{"formula": "C6H12Cl2CuN4O4", "sg": "P21/c", "xc": "HSE06", "computed E_g^dir [eV]": 3.88}
{"formula": "BaCaZnSn", "sg": "F-43m", "xc": "r2SCAN", "computed E_g^dir [eV]": 0.40, "computed SOC-corrected band gap [eV]": 0.16}
{"formula": "CuC6O4N8H4", "sg": "P-1", "xc": "HSE06", "computed E_g^dir [eV]": 3.94}
{"formula": "K2TlCdCl5", "sg": "Immm", "xc": "HSE06", "computed E_g^dir [eV]": 5.18, "computed SOC-corrected band gap [eV]": 4.80, "computed lowest direct energy gap with spin–orbit effects [eV]": 4.88}